Computed values

At the r2SCAN+rVV10 level, C14H12ClCoN11 (P2_1) shows a ΔE_hull of 184 meV per atom, an E_coh of 5.05 eV atom⁻¹ and a mass density of 1.77 g cm⁻³. According to r2SCAN meta-GGA, Al1 Ga1 Ni4 Ti2 (P-3m1) has a σ_abs/V for a small spherical nanoparticle in water at λ = 400–700 nm of 10 μm²/μm³ and a σ_abs/V for a small spherical nanoparticle in water at λ = 700–1350 nm of 5.0 μm²/μm³. According to r2SCAN+rVV10, Pd4 Sb12 Sn1 (Im-3) has an interband imaginary permittivity ε″ at 0.5 eV of 123, an interband imaginary permittivity ε″ at 0.75 eV of 81, an interband imaginary permittivity ε″ at 1 eV of 37, an interband imaginary permittivity ε″ at 1.25 eV of 28, an interband imaginary permittivity ε″ at 1.5 eV of 25 and an interband imaginary permittivity ε″ at 2 eV of 27. According to r2SCAN+rVV10, As1 Bi1 Sr2 Zn1 (P2_1/m) has a V_zz at the Zn nucleus of 11.2 ×10²¹ V/m², an asymmetry parameter of the electric field gradient at Zn of 0.61, a Zn quadrupolar coupling constant C_Q (absolute value) of 33.0 MHz, a Zn NQR frequency ν_NQR (highest line) of 9.31 MHz, a V_zz at the Bi nucleus of -17.3 ×10²¹ V/m² and an asymmetry parameter of the electric field gradient at Bi of 1.